DFT results

MgV2O6 [C2/m], at 16 GPa; HSE06; calculated band gap: 3.9 eV
Cs5H4F [R-3m]; OFR2; calculated band gap: 2.6 eV
ScPtAs (scandium platinum arsenide) [F-43m], using the ScPtSb cell parameters; r²SCAN; calculated band gap: 0.0 eV
KNa2PO3S [Cm]; LDA (remark: doubtful: it includes the strain energy of another functional's geometry); formation energy: -2.1 eV per atom
intermetallic CaScAu2Ga2 [P-3m1], using the SrScAu2Ga2 cell parameters; PBEsol; density of electronic states g(E) within roughly 0.2 eV on either side of the Fermi level: 0.454 states/eV per atom
Ag2CdGeS2Se2 [Fmm2]; HSE06; calculated band gap: 1.2 eV
GeTe2 [Fdd2]; r²SCAN; first-shell Ge bond distance (max.): 2.611 angstrom
V2CPb [P6_3/mmc]; mBEEF; density of electronic states g(E) within roughly 0.2 eV on either side of the Fermi level: 0.575 states/eV per atom
BeZnTeSe [P1]; r²SCAN; ρ_calc: 5.133 g cm⁻³; average nearest-neighbor distance: 2.372 angstrom; a: 6.923 angstrom; b-axis lattice constant: 6.923 angstrom; unit-cell parameter c: 6.952 angstrom; avg. distance from Te to its 4 NNs: 2.538 angstrom
intermetallic Y2Sc [Cmcm]; rev-vdW-DF2; density of electronic states g(E) within roughly 0.4 eV on either side of the Fermi level: 1.700 states/eV per atom
Ga4Al2P3As3 [P-4m2]; PBEsol; lowest zone-center optical phonon frequency (negative if imaginary): 56.88 cm⁻¹
pilsenite (Bi4Te3); PET-OMAD-S (machine-learned potential); lowest zone-center optical phonon frequency (negative if imaginary): 35.53 cm⁻¹
intermetallic Ca2AuIn [P4/mmm]; OFR2 (remark: doubtful); average Fermi velocity: 5.255 10⁵ m/s
BaCd2Pb3S6 (barium cadmium lead sulfide) [C2/m]; r²SCAN; ρ_calc: 6.370 g cm⁻³; average nearest-neighbor distance: 2.804 angstrom; a: 7.266 angstrom; b-axis lattice constant: 12.34 angstrom; unit-cell parameter c: 7.256 angstrom; β (conventional cell): 109.6 deg
ordered Mg0.2Zn0.8Se [I-4m2], using the MgZn4S5 cell parameters; RS-DDH+SOC; calculated minimum direct band gap: 3.263 eV
lanthanum yttrium oxide [R-3]; HSE06+BSE (remark: doubtful); binding energy Eb of the lowest-energy direct exciton: 0.713 eV; excitation energy of the lowest-lying bright excitonic state: 5.146 eV; index of refraction at 589 nm (excitons included): 2.127
CaMnF6 [R-3m]; HSE06; ρ_calc: 3.686 g cm⁻³; average nearest-neighbor distance: 1.899 angstrom; a: 7.024 angstrom; unit-cell parameter c: 6.612 angstrom; average distance from the Ca site to its 12 nearest neighbors: 2.631 angstrom; vs lab value: CaMnF6 (LiSbF6 type, R-3): density 3.07 g/cm³ (powder, X-ray density)
CaYSb [P4/nmm], on the lattice of CaScSb; PBEsol (remark: doubtful); 300 K lattice-scattering resistivity in the basal plane: 130.4 μΩ-cm; phonon-induced electrical resistivity in the c direction at room temperature: 207.0 μΩ-cm; electron-phonon coupling constant λ: 0.968; conduction-electron mean free path at room temperature: 5.837 nm
Ca2Cu2In [Immm]; PBEsol; bulk modulus: 54 GPa
AlBAsSb [Pmm2], [001] axis strained uniaxially by +1.5%; BEEF-vdW; calculated band gap: 0.0 eV
InGaSe2 [Pmn21]; N12 (remark: doubtful: it relaxed to a cell whose proportions differ from the given one's by over 8%); volume: 25 Å3/atom
CsKPdGe2 (cesium potassium palladium germanide) [P-6m2], biaxial ε∥ = +1%, (10-10) plane; HSE06; calculated minimum direct band gap: 0.896 eV; E_strained − E_unstrained: 2.019 meV/atom; ⟨σ∥⟩ (tension positive): 0.723 GPa
Cd3Sc3Sb3SeS2 [Cm]; PBE0; calculated minimum direct band gap: 2.001 eV
Al2S2Se [Imm2]; HLE16; mean electronic dielectric constant ε∞: 4.213; n_avg (long-wavelength limit, mean over directions): 2.053